Simulation summary

Compound  Space group  System  Method  Result
As1 Ni1 Ta1 (210) surface  Pnma, orthorhombic  -  PET-MAD, on a structure that it relaxed and DFT didn't  C adsorption energy from a machine-learned potential (structure relaxed with the same potential) 1.96 eV; O adsorption energy from a machine-learned potential (structure relaxed with the same potential) -1.16 eV; adsorption energy of C relative to that of O from a machine-learned potential (structures relaxed with the same potential) 3.12 eV
Ni2 Pd1 Sb3 Te1 (0001) surface  P3m1, trigonal  -  learned potential, on a structure that it relaxed and DFT didn't  C adsorption energy from a machine-learned potential (structure relaxed with the same potential) 4.28 eV; adsorption energy E$_{ads}$ of CH$_3$ (structure optimized and energy computed with a machine-learning interatomic potential) 0.62 eV; adsorption energy difference E$_{ads}$(C) − E$_{ads}$(CH$_3$) from MLIP relaxations 3.67 eV
Ge2 Ir1 La1 Zn1 (101) surface  P4/nmm, tetragonal  -  learned potential, on a structure that it relaxed and DFT didn't  C adsorption energy from a machine-learned potential (structure relaxed with the same potential) 2.56 eV; adsorption energy E$_{ads}$ of CH$_3$ (structure optimized and energy computed with a machine-learning interatomic potential) 0.50 eV; adsorption energy difference E$_{ads}$(C) − E$_{ads}$(CH$_3$) from MLIP relaxations 2.05 eV
Ir2 Si2 Y1 (001) surface  I4/mmm, tetragonal  -  learned potential, on a structure that it relaxed and DFT didn't  C adsorption energy from a machine-learned potential (structure relaxed with the same potential) 2.33 eV; adsorption energy E$_{ads}$ of CH$_3$ (structure optimized and energy computed with a machine-learning interatomic potential) -0.19 eV; adsorption energy difference E$_{ads}$(C) − E$_{ads}$(CH$_3$) from MLIP relaxations 2.51 eV
Mg3Pd2Au  Cmmm  (010) surface  learned potential, on a structure that it relaxed and DFT didn't  C adsorption energy from a machine-learned potential (structure relaxed with the same potential) 3.60 eV; adsorption energy E$_{ads}$ of CH$_3$ (structure optimized and energy computed with a machine-learning interatomic potential) 0.78 eV; adsorption energy difference E$_{ads}$(C) − E$_{ads}$(CH$_3$) from MLIP relaxations 2.82 eV
ErNiSb2  P4/nmm  (001) surface  PET-MAD, on a structure that it relaxed and DFT didn't  C adsorption energy from a machine-learned potential (structure relaxed with the same potential) 3.53 eV; adsorption energy E$_{ads}$ of CH$_3$ (structure optimized and energy computed with a machine-learning interatomic potential) 0.53 eV; adsorption energy difference E$_{ads}$(C) − E$_{ads}$(CH$_3$) from MLIP relaxations 3.00 eV
C3 Mo1 N2 Ti4 (10$\bar{1}$4) surface  R$\bar{3}$m, rhombohedral  -  PET-MAD, on a structure that it relaxed and DFT didn't  C adsorption energy from a machine-learned potential (structure relaxed with the same potential) 1.73 eV
B2 Ru2 Th1 (111) surface  Fddd, orthorhombic  -  PET-MAD, on a structure that it relaxed and DFT didn't  C adsorption energy from a machine-learned potential (structure relaxed with the same potential) 1.79 eV